compound; symmetry; theory; density of states within about 0.2 eV of the Fermi level [states/eV per atom]
hexagonal Hf2SiO; P6_3/mmc, #194; r2SCAN+SOC; 0.266